compound & symmetry & functional & result \\
\hline
La2GaAl7 & P4mm & hybrid DFT (HSE06) & near-Fermi-level density of states (DOS, window half-width ≈ 0.4 eV) 0.394 states/eV per atom \\
Zn$_{3}$Tl$_{2}$Se$_{6}$ & #146 & PET-OMat-S+D3(BJ) (machine-learned potential) & E$_{f}$ -0.4 eV per atom \\